DFT results

Within r²SCAN+rVV10, tetragonal (P42/nmc) ZrO2 with Y on 6.25% of the cation sites and Ta on 6.25% of the cation sites (clamped to the polar phase's (001) plane at 0% biaxial strain, in its own lowest orientation, one quasi-random Zr28Y2Ta2O64 cell) (remark: not checked against measurements) is found to have an average high-frequency dielectric constant ε∞ of 5.04. monoclinic (P21/c) HfO2 with La on 12.5% of the cation sites and compensating vacancies on 3.12% of the O sites, with the dopants clustered on neighbouring sites (stress-free, Hf28La4O62 cell) was studied in LDA (remark: not checked against measurements), where its average high-frequency dielectric constant ε∞ equals 4.93. Within r2SCAN, tetragonal (P42/nmc) HfO2 co-doped with 12.5 at.% La and 12.5 at.% Nb (cation basis) (zero external stress, random alloy modelled by one Hf24La4Nb4O64 SQS) (remark: not checked against measurements; the tetragonal cell is distorted, and is tetragonal only on average) is found to have an average high-frequency dielectric constant ε∞ of 4.80. Within LDA, tetragonal (P42/nmc) ZrO2:Y,F with Y at a cation-site fraction of 3.12% and F at an anion-site fraction of 1.56% (zero external stress, random alloy modelled by one Zr31YO63F SQS) (remark: not checked against measurements) is found to have an average high-frequency dielectric constant ε∞ of 5.52.